DFT results

| Formula | Case | Method | Remark | Result |
|---|---|---|---|---|
| a-SiOₓ (x = 1.75, Si$_{40}$O$_{70}$ model) | reaction Si-O + HF → Si-F + H-O of one molecule with one Si-O bond, single site picked for low TS energy, d(Si–O) = 1.63 Å, attacked Si coordination 4 O, leaving O coordination 2 Si, ∠Si–O–Si = 119°, results for the product | r2SCAN+rVV10 | the glass is a bond-switching model; the attacked bond doesn't fully break | d(Si–O) between the attacked and leaving atoms 1.82 Å; distance of the molecule's fluorine atom from the attacked silicon atom 1.70 Å; F–H distance (F from the molecule, H the transferred atom) 2.13 Å; distance of the transferred hydrogen atom from the leaving oxygen atom 0.98 Å |
| In-Ga-Zn oxide (amorphous, 5:1:3 metal atomic ratio) | O atom (bonded to 3 In; 3.93 Å from the defect) at interstitial H (charge +1; as a hydroxyl; nearest metals Zn at 2.3 Å, In at 2.6 Å, In at 2.7 Å, In at 2.8 Å and In at 2.9 Å) | DFT (r2SCAN) | not checked against measurements; a learned potential made the glass; without the cell's charged background, about 0.2 eV higher per unit of positive charge; with the core hole its sign may differ | initial-state ΔBE(O 1s) vs. the O mean in the defect-free film -0.58 eV; defect-induced initial-state shift in the O 1s binding energy of the same atom 0.33 eV |